Simulation summary

crystal; symmetry; case; theory; calculated energy band gap [eV]; lab value
trigonal Cu2MgCaAs2; P-3m1; lattice parameters set to CaMgCu2P2 values; optPBE-vdW; 0.0; -
CuAgC8N6; Cm; -; r2SCAN+D3(BJ); 3.0; -
triclinic Ti2CaO5; P-1; lattice parameters set to CaGe2O5 values; r2SCAN0; 5.7; -
cubic ScLu3Sb4; Pm-3m; -; DFT (PBEsol); 0.0; -
monoclinic HfBa2Se4; P21/m; under +2.25% shear between [100] and [010]; r2SCANh; 3.1; -
orthorhombic aluminum oxide (Al2O3); Pnma; -; DFT (PBEsol); 3.3; Al2O3 (phase not stated): band gap 9.2 eV
rhombohedral NbSc2KO6; R3; -; HSE06 hybrid DFT; 5.2; -
BaPdSb2; Cmcm; -; HSE06 hybrid DFT; 0.0; -
Ba6Re2N6O; R-3; +1.6% biaxial strain in the (0001) plane, other dimensions held; HSE06 hybrid DFT; 0.0; -
orthorhombic SnPb3S3Te; Amm2; -; HSE06 hybrid DFT; 0.3; -
tetragonal Pt4MgCa2Ge3; P-4m2; -3% (110) biaxial strain, out-of-plane dimension fixed; HSE06 hybrid DFT; 0.0; -
RbAlS2; Immm; -; r2SCAN0; 5.0; -
orthorhombic SnIrHf; Pnma; -; LAK; 0.0; -
fergusonite lutetium niobate; -; +4.5% (001) biaxial strain; HSE06 hybrid DFT; 5.4; -
orthorhombic ordered Hf0.25Zr0.75O2; C222; -; LAK; 4.7; -
LiYBr4; P2/m; +1% uniaxial strain along [010]; rev-vdW-DF2; 2.9; -
monoclinic Cu2SiSe3; Cc; +2.25% (010) biaxial strain; TASK; 1.0; -
monoclinic BiMn2Na3O6; C2; +0.75% (001) biaxial strain; DD-r2SCANH; 2.6; -
CuAu-ordered CuInS2; P-4m2; -1% uniaxial strain along [110]; r2SCAN0; 2.1; unstrained CuInS2 (I-42d): band gap 1.53 eV (bulk)
hexagonal RbAs4N3O6; P6/mmm; -; HSE06+D3(BJ); 4.1; -
Cd3ZnS3Te; P3m1; -; DFT-LDA; 0.0; -
WCo2Pt; P4/mmm; -; r2SCAN meta-GGA; 0.0; -
monoclinic Ag2CuO; C2/m; -; r2SCAN meta-GGA; 0.0; -
Y4Ag3Zn; P4/mmm; +2% biaxial strain in the (001) plane; r2SCAN meta-GGA; 0.0; -